{"compound": "Pb4Lu2O7", "space_group": "P-42m", "method": "a search for other structures (r²SCAN, from learned potentials' guesses)", "energy difference E(lowest other structure found) − E(crystal) [meV atom⁻¹]": -71}
{"compound": "Zn4SiAs4", "space_group": "P-43m", "method": "a search for other structures (HSE06, from learned potentials' guesses)", "energy difference E(lowest other structure found) − E(crystal) [meV atom⁻¹]": -151}
{"compound": "CoBO3", "space_group": "R-3c", "method": "a search for other structures (r²SCAN, from learned potentials' guesses)", "energy difference E(lowest other structure found) − E(crystal) [meV atom⁻¹]": 86}
{"compound": "orthorhombic ZnAs", "method": "a search for other structures (HSE06, from learned potentials' guesses)", "energy difference E(lowest other structure found) − E(crystal) [meV atom⁻¹]": 0.0}
{"compound": "CoRuP2", "space_group": "Pmn21", "method": "a search for other structures (r²SCAN, from learned potentials' guesses)", "energy difference E(lowest other structure found) − E(crystal) [meV atom⁻¹]": -24}